Within r²SCAN+U+rVV10, Li4MoBr6F (#216) is found to have a magnetization M of 0.0 Bohr magnetons per atom.

Within r2SCAN, BaSr7Ca5 (#44) is found to have a magnetization M of 0.1 Bohr magnetons per atom.

Within r²SCAN+U, Mg2Cr3O8 (#186) is found to have a magnetization M of 0.5 Bohr magnetons per atom.

Na2Fe3F8 (#12) was studied in r²SCAN+U, where its magnetization M equals 0.9 Bohr magnetons per atom.

MnNb3(PO4)6 (#1) was studied in r²SCAN+U, where its magnetization M equals 0.1 Bohr magnetons per atom.

Within r2SCAN, Ti2CoGa3 (P63/mmc) is found to have a magnetization M of 0.5 Bohr magnetons per atom.

Within r2SCAN, V5Ge3B (P63/mcm) is found to have a magnetization M of 0.0 Bohr magnetons per atom.

ZrTi5Co4 (P4/mmm) was studied in r2SCAN, where its magnetization M equals 0.4 Bohr magnetons per atom.

MnFe4Ni15 (#123) was studied in r2SCAN, where its magnetization M equals 1.3 Bohr magnetons per atom.

Rb4RuO4 (C2/m) was studied in r2SCAN, where its magnetization M equals 0.0 Bohr magnetons per atom.

Within r²SCAN+U, Ca2Mn2O5 (Cm) is found to have a magnetization M of 0.9 Bohr magnetons per atom.

Within r2SCAN, hollandite-type KIr4O8 (#12) is found to have a magnetization M of 0.0 Bohr magnetons per atom.

MgMnV2O6 (Cm) was studied in r²SCAN+U, where its magnetization M equals 0.0 Bohr magnetons per atom.

Within r²SCAN+U, Li3Co9O16 (P1) is found to have a magnetization M of 0.1 Bohr magnetons per atom.

Within r2SCAN, Rh3PuO6 (#65) is found to have a magnetization M of 0.0 Bohr magnetons per atom.

Within r2SCAN, V6Ga2Al (P-1) is found to have a magnetization M of 0.0 Bohr magnetons per atom.